DFT results

- RbCo₃O₆ (010) (C2/m), 16.8 Å thin film: WC (remark: doubtful: it includes the strain energy of another functional's geometry) surface energy 1.2 J/m2
- MgAgBi (001) (P4/nmm), 6.9 Å thin film: GGA-PBEsol (remark: doubtful) work function 3.6 eV
- CdHg₃Se₂S₂ (Cmm2): PBE0-1/3 calculated band gap 1.6 eV
- Ta₄N₅ (100) (I4/m), 13.6 Å thin film: r²SCAN+SOC (remark: doubtful: it includes the strain energy of another functional's geometry) surface energy 2.3 J/m2
- Sc₄FeTe (001) (C2/c), 10.1 Å thin film: r²SCAN work function 3.3 eV
- SrCo₂Ga₂ (P4/nmm): r²SCAN calculated band gap 0.0 eV
- Ba₃Zn₂Sn₂ (C2/m), Hg on the Zn site (Hg_Zn), 1-in-8 replacement: r²SCAN density of states within about 0.4 eV of the Fermi level 0.552 states/eV per atom
- Sb₃Te₂ (R3̄m): vdW-DF-C09 (remark: doubtful: it includes the strain energy of another functional's geometry) energy of formation 0.0 eV/atom
- CoPtCu (I4mm): HSE net moment 0.8 μB/atom
- Mo₄S₆TeSe (P1): PET-OMat-S+D3(BJ) (machine-learned potential) energy of formation -0.9 eV/atom
- Si2CGe (Cmm2), As substituting for Ge (site 2 of 2), 25% As: SCAN density of states within about 0.4 eV of the Fermi level 0.129 states/eV per atom
- Ni₂Cu₃Al₂In₃ (Cm): HSE (remark: doubtful: it includes the strain energy of another functional's geometry) energy of mixing from Ni2Cu3Al5 and Ni2Cu3In5 in the Cm structure 25.20 meV/atom